Calculated properties

At the HSE06 ΔSCF on r2SCAN+rVV10 geometries level, a surface Al atom (bonded to 3 O, and to C of the adsorbate; 0.4 Å above the adsorbate-free surface's top heavy atom) beside intact adsorbed GaMe3 on clean (0001) face of Al₂O₃ in the alpha phase (coverage 0.73 per nm²) (remark: its lab check passed, but had no case like this; at best metastable, as a reacted form is lower) shows a core-level Al 2p3/2 binding-energy shift (relative to the substrate's own line) of 0.02 eV.

According to r2SCAN ΔSCF on r2SCAN+rVV10 geometries, a surface Al atom (bonded to 6 Ni and 2 Al, and to N of the adsorbate; 0.2 Å above the adsorbate-free surface's top heavy atom) beside intact adsorbed aniline on pristine NiAl(110) (coverage 1.08 per nm²) (remark: its lab check passed, but had no case like this) has a core-level Al 2p3/2 binding-energy shift (relative to the substrate's own line) of 0.30 eV, an initial-state part of the Al 2p3/2 shift (relative to the substrate's own line) of 0.43 eV and a final-state (screening) part of the Al 2p3/2 shift (relative to the substrate's own line) of -0.13 eV.

According to RPBE ΔSCF on r2SCAN+rVV10 geometries, a surface Al atom (bonded to 6 Ru and 3 Al, and to N of the adsorbate; level with the adsorbate-free surface's top heavy atom) beside adsorbed atomic N on bare RuAl(110) (coverage 1.00 per nm²) (remark: its lab check passed, but had no case like this) has a core-level Al 2p3/2 binding-energy shift (relative to the substrate's own line) of 0.56 eV.

According to r2SCAN ΔSCF on r2SCAN+rVV10 geometries, an Al atom (bonded to 2 C and Cl, and to O of the surface) of intact adsorbed AlMe2Cl on dehydrated a-SiO₂ (strained, exposed Si sites, 1.4 free OH nm⁻²) (coverage 0.69 per nm²) (remark: not checked against measurements; one small patch, and a learned potential made the glass; the surface is metastable, as it has a lower form; at best metastable, as a reacted form is lower) has a core-level Al 2p3/2 binding-energy shift (relative to Al bonded to 2 C and Cl in gaseous AlMe2Cl) of -0.68 eV, an initial-state part of the Al 2p3/2 shift (relative to Al bonded to 2 C and Cl in gaseous AlMe2Cl) of 0.17 eV and a final-state (screening) part of the Al 2p3/2 shift (relative to Al bonded to 2 C and Cl in gaseous AlMe2Cl) of -0.85 eV.

At the HSE06 ΔSCF on r2SCAN+rVV10 geometries level, a surface Al atom (bonded to F and 3 N; 1.8 Å below the surface's top heavy atom; one of 6 alike) of AlN(0001), with three F for every four top Al atoms (remark: its lab check passed, but had no case like this; the slab has an unscreened polarization field; the slab's own field lowers the top's lines by roughly 0.55 eV against the substrate's) shows a core-level Al 2p3/2 binding-energy shift (relative to the substrate's own line) of 0.67 eV.